Na2N2F (C2/m) / GGA-PBEsol / computed band gap: 0.00 eV
SrZnC2O6 (R-3) / GGA-PBEsol / hole mass (harmonic mean over directions): 2.534 m_e / shear modulus (Hill average): 31.25 GPa / Young's modulus (Hill average): 84.33 GPa / elastic constant C11: 176.2 GPa / elastic constant C12: 87.71 GPa